Simulation summary

Ir2SbAsS2 in P21, +2.25% shear strain between [100] and [010] / r2SCAN meta-GGA / hole conductivity effective mass (directional harmonic mean) 0.507 m0 / strain energy 2.486 meV atom⁻¹ / stress in shear 2.014 GPa
r-BN, sheared by +3% between the [1-100] and [11-20] axes / DFT-LDA (remark: doubtful) / hole conductivity effective mass (directional harmonic mean) 0.895 m0
CH6BF4N3 in R3m, #160, external pressure of 3 GPa / DFT-LDA / hole conductivity effective mass (directional harmonic mean) 2.842 m0
BaSnZrTiO6 in P4mm, #99, (001) plane strained biaxially by -2.25% / r2SCAN meta-GGA / hole conductivity effective mass (directional harmonic mean) 0.681 m0 / strain energy 7.591 meV atom⁻¹ / average of the two in-plane principal stresses (tension taken as positive) -3.911 GPa
C16H4F10N4 in P-1, #2, external pressure of 2 GPa / r2SCAN+rVV10 (remark: doubtful) / hole conductivity effective mass (directional harmonic mean) 2.154 m0
YVSe4 (yttrium vanadium selenide) in I4_1/a, #88 / TASK / hole conductivity effective mass (directional harmonic mean) 1.346 m0
TaO2 (tantalum oxide) in I4_1/a, #88, sheared by +1.5% between the [110] and [001] axes / r2SCAN+SOC / hole conductivity effective mass (directional harmonic mean) 2.546 m0 / strain energy 0.846 meV atom⁻¹ / stress in shear 1.542 GPa
RbInAsH in P6_3mc, #186 / DFT-LDA / hole conductivity effective mass (directional harmonic mean) 0.212 m0 / G_VRH 21.13 GPa / aggregate Young's modulus Y (VRH) 52.62 GPa / single-crystal elastic constant C11 73.98 GPa / single-crystal elastic constant C12 30.85 GPa